DFT results

Within B1WC, Ba2ZnSeO6 in Fm-3m (+2.4% biaxial strain in the (001) plane, other dimensions held) is found to have a calculated band gap of 0.95 eV. Within SCAN, Ta2NbRu in P4/mmm (-0.75% biaxial strain in the (100) plane) is found to have a calculated band gap of 0.00 eV. Within LAK, Li2GaBTe4 in I-4 is found to have a calculated band gap of 2.04 eV. Within AM05, CaRhCl6 (calcium rhodium chloride) in R-3m is found to have a calculated band gap of 0.00 eV. Ca2YMg3 in P4/mmm was studied in HISS, where its calculated band gap equals 0.00 eV. Within HSEsol, the Cu-In-Ag compound CuInAg in P21/m (on the lattice of CuInSn) is found to have a calculated band gap of 0.00 eV. Within HSEsol+SOC, HfW3C2As2 in P3m1 (on the lattice of HfTa3C2As2) is found to have a calculated band gap of 0.00 eV. Within revTPSS, Mg2SeTe in I-42d (at 1.5 GPa) is found to have a calculated band gap of 2.74 eV.